Within DFT-HSE06, Fe substituting for Ir in LiSr3IrO6 (R-3c) (1 in 4) (remark: doubtful) is found to have a net spin moment of the cell of 5 μB and a largest spin moment on one atom of 2.913 μB.

A neutral Ca vacancy in BaCaZnS3 (Cmcm) (36-atom cell) was studied in rMS-RPBEl (remark: doubtful: the moment doesn't fit the electron count, so bands are partly filled on this k-mesh), where its net spin moment of the cell equals 1.501 μB and its largest spin moment on one atom equals 0.152 μB.

The neutral In vacancy (next to 3 N and 1 P) in In2Al2NP3 (P3m1) (32-atom simulation cell) was studied in rMS-RPBEl (remark: doubtful: the moment doesn't fit the electron count, so bands are partly filled on this k-mesh), where its net spin moment of the cell equals 1.465 μB and its largest spin moment on one atom equals 0.461 μB.

Substitutional Mn on the Ta site in TaP (I41md) (x_Mn = 25%) was studied in mBEEF (remark: doubtful: the moment doesn't fit the electron count, so bands are partly filled on this k-mesh), where its net spin moment of the cell equals 2.332 μB and its largest spin moment on one atom equals 3.367 μB.

The neutral Co vacancy in CoCNO2H5Cl2 (C2/c) (48-atom simulation cell) was studied in r2SCAN+rVV10, where its net spin moment of the cell equals 11 μB and its largest spin moment on one atom equals 2.924 μB.

The neutral H vacancy in Ba4N2HBr (R-3m) (32-atom simulation cell) was studied in DFT-PBEsol, where its net spin moment of the cell equals 1 μB and its largest spin moment on one atom equals 0.036 μB.

Substitutional Sn on the Bi site in SrBiNO5 (P1) (1/4 substitution) was studied in DFT-r2SCAN, where its net spin moment of the cell equals 1 μB and its largest spin moment on one atom equals 0.137 μB.

The neutral Ni vacancy in sigma-Ni2P2O7 (44-atom simulation cell) was studied in r2SCAN+rVV10 (remark: not the ground state), where its net spin moment of the cell equals 15.92 μB and its largest spin moment on one atom equals 1.922 μB.